When H3PO4-induced splitting of Ge(OGeH3)(OH)2-OGeH3 (GeO2 model cluster) at its Ge–O bond under aqueous conditions (3 additional explicit H₂O, etchant at 1 mol L⁻¹, associative reaction path) is calculated with ωB97M-V/SMD//B3LYP-D4 (remark: this method missed its lab check), the Gibbs free energy of the reactant complex relative to the separated reactants at 25 °C is 6.1 kJ mol⁻¹, the ΔG of the first intermediate (adduct) vs. separated reactants at 25 °C is 25.0 kJ mol⁻¹, the relative Gibbs energy of the adduct INT2 (25 °C, separated reactants as zero) is 15.8 kJ mol⁻¹, the Gibbs free energy of TS2 (Ge–O bond cleavage) relative to the separated reactants at 25 °C is 30.1 kJ mol⁻¹ and the Gibbs energy ΔG of the post-reactive complex relative to the reactants at infinite separation (25 °C) is 11.2 kJ mol⁻¹.
When the reaction (CH3)2NNH2* → N(CH3)2* + NH2* on Mo(110) precovered with 2.3 (Cp) per nm² (1.75 nm² cell) is calculated with r²SCAN+rVV10//rev-vdW-DF2 (remark: the same calculation in rev-vdW-DF2 missed its lab check on clean surfaces' barriers; any barrier to entering the layer is left out), the saddle-point energy with respect to the gaseous reactant is -0.95 eV.
We ran HISS on interstitial O near the interface of amorphous ZrO2 on amorphous Al2O3 (2.6 Å into the amorphous Al2O3 from interface 2, bonded to 2 Al + 1 O at charge +2, bonded to 3 Al at charge -2) (remark: one site in one model; shallow levels aren't counted; the defect moves or rebonds away from this site; its depth differs with its charge) and found that its stable charge state at the a-ZrO2 VBM is 2 e and its q(EF = E_CBM), a-ZrO2 is -2 e.
When Mo interstitial in a-Zn2SiO4 (total charge +3, sample mean over the set of cells) is calculated with r²SCAN (remark: a learned potential made the glass), the E_strain(TS) of the amorphous host, migration is 5.59 eV.
When PtAl2 in Fm-3m (fluorite-type structure, uniaxial strain normal to (111), lateral lattice fixed) is calculated with GGA-PBEsol, the Cauchy stress at 1.2% tensile strain is 2.36 GPa, the Cauchy stress at 3% tensile strain is 5.60 GPa, the Cauchy stress at 6% tensile strain is 10.4 GPa, the Cauchy stress at 9% tensile strain is 14.5 GPa, the Cauchy stress at 12% tensile strain is 17.6 GPa and the Cauchy stress at 15% tensile strain is 19.9 GPa.
We ran LAK on r²SCAN geometries on an O atom (bonded to 3 Ga; 3.25 Å from the defect) at an O vacancy holding one H (charge -1; as H on metal; the missing O was bonded to 2 Ga and 1 Zn; nearest metals Ga at 1.9 Å, Zn at 2.1 Å, Ga at 2.6 Å, Zn at 3.0 Å and Zn at 3.1 Å) in a-Ga-Zn-O (cation ratio Ga:Zn = 1:1) (remark: such values missed their lab check; a learned potential made the glass; metals trap two of the electrons) and found that its ¹⁷O QCC (C_Q) is 4.54 MHz.
We ran r²SCAN-D4/SMD//B3LYP-D4 on Ge-Ge scission by OH⁻(aq) (Ge model cluster: Ge(GeH3)(OH)2-GeH3) (6 additional explicit H₂O, etchant at 1 mol L⁻¹, associative reaction path) (remark: this method missed its lab check; the change with temperature is unreliable; ωB97M-V's barriers for Ge and SiGe are far above those from measured etch rates) and found that its decadic logarithm of the Eyring–Polanyi rate per bond in s⁻¹ at 80 °C with etchant at 1 mol dm⁻³ is 3.4.
When Zn on Ga's site next to interstitial Be in wurtzite GaN in P63mc (charge +1, Cs symmetry, local vibrational mode: the 2nd highest of 7) is calculated with RPBE at r²SCAN's lattice (remark: may lie within the host's longitudinal optical band), the harmonic frequency ω is 780 cm^-1.
We ran DD-PBE0 on HSE06 geometries on an Ag atom occupying a Zn lattice site paired with a Na atom occupying a Zn lattice site in zincite (ZnO) (charge -1, spin 1/2, about Cs symmetry, nucleus: O with 3 Zn at 1.93 to 1.97 Å and 1 Ag at 2.12 Å, 2.12 Å from the atom with the most spin) (remark: sensitive to the k-mesh) and found that its isotropic hyperfine parameter a for ¹⁷O is -9.32 MHz, its ¹⁷O anisotropic HFCC A_aniso (A∥ = A_iso + 2A_aniso) is -12.5 MHz, its ¹⁷O NQCC is -0.90 MHz and its spin density integrated over the atom's Voronoi cell is 0.070 electrons.
We ran r²SCAN on an O atom (bonded to 2 Ga and 1 Zn; 3.70 Å from the defect) at an O vacancy with one H 3.9 Å away (charge -1; as H on metal; the missing O was bonded to 2 Ga and 2 Zn; the metals nearest to the vacant site are Ga at 1.4 Å, Ga at 1.7 Å, Ga at 2.1 Å, Ga at 3.0 Å and Ga at 3.6 Å) in amorphous Ga-Zn oxide (Ga:Zn = 5:1) (remark: such values missed their lab check; a learned potential made the glass; metals trap two of the electrons) and found that its ¹⁷O QCC (C_Q) is 5.80 MHz and its EFG asymmetry parameter η is 0.48.
When Pt on Ti's site next to a vacancy of Ti in alpha-Ti in P63/mmc (in the lowest form on its migration path) is calculated with GGA-PBEsol (remark: a rival form or path lies close; this method missed its lab check), the lowest principal value of the force dipole tensor (positive when it dilates the crystal) is -11.8 eV, the second-largest principal component of the elastic dipole tensor (positive if the defect expands the lattice) is -9.1 eV and the largest principal value of the elastic dipole tensor (positive for lattice expansion) is -4.6 eV.
We ran r²SCAN on a Ga-on-Sb antisite paired with interstitial H in zinc-blende GaSb (defect charge of -1) and found that its average partial charge from Bader analysis of 3 antimony atoms 4.7 Å away from the defect center is -0.33 e.
We ran HSE06 on r²SCAN geometries on a Zn atom (bonded to 4 O; 3.57 Å from the defect) at an O vacancy (charge +2; the missing O was bonded to 2 In and 2 Zn; nearest metals Zn at 2.1 Å, In at 2.3 Å, In at 2.3 Å, Zn at 2.4 Å and Zn at 3.5 Å) in a-In–Ga–Zn–O with cation ratio In:Ga:Zn = 2:1:3 (remark: such values missed their lab check; a learned potential made the glass) and found that its electric quadrupole interaction constant C_Q(⁶⁷Zn) is 11.2 MHz.
When R3m InGaZnO4 with Sb substituted for 4% of the Zn atoms (4.9×10²⁰ cm⁻³) (ordered uncharged dopants of point symmetry m, crystal with separate gallium and zinc layers, r2SCAN-optimized lattice of the undoped material, spin-orbit effects ignored) is calculated with LAK on r²SCAN geometries (remark: the same calculation in HSE06 missed its lab check), the Burstein–Moss shift of the undoped host at the same electron concentration in the rigid-band approximation is 0.766 eV, the m*_opt (undoped host, rigid bands, same electron concentration) is 0.359 mₑ and the unscreened Drude plasma frequency of the pure host with equivalent rigid-band electron doping is 1.37 eV.
We ran harmonic transition-state theory on r²SCAN+rVV10//rev-vdW-DF2 on the reaction Hf(CH3)(Cp)* → Hf(CH3)* + (Cp)* on Hf/N-terminated HfN(100) (remark: the same calculation in rev-vdW-DF2 missed its lab check on barriers; DFT didn't follow the whole path) and found that its log₁₀ of the forward rate constant kf (s⁻¹) at 200 °C is -3.9, its log₁₀ of the forward rate constant kf (s⁻¹) at 300 °C is -1.0, its log₁₀ of the forward rate constant kf (s⁻¹) at 400 °C is 1.0 and its log10(k_rev/s⁻¹) at 300 °C, per site at unit coverages is 8.5.
We ran ωB97M-V/SMD//B3LYP-D4 on F⁻-induced Hf–O bond scission in the HfO2 model cluster Hf(OH)3-OHf(OH)3 in water (microsolvated by 3 extra waters, 1 mol/L etchant, metal binds the entering ligand first) (remark: this method missed its lab check; includes the metal's uptake of water; the metal may hold too few waters; forms with a further bridge, which can be much lower, were left out) and found that its electronic energy of the reactant complex relative to the isolated reactants is -157.0 kJ mol⁻¹, its electronic energy of TS1 (Hf–F bond formation) relative to the isolated reactants is -129.1 kJ mol⁻¹, its electronic energy of the intermediate (bond intact, new non-water ligand on the metal) relative to separated reactants is -216.1 kJ mol⁻¹, its electronic energy of the second transition state (Hf–O bond breaking) with respect to the isolated reactants is -162.8 kJ mol⁻¹ and its electronic energy of the exit-channel complex relative to the separated-reactant asymptote is -163.0 kJ mol⁻¹.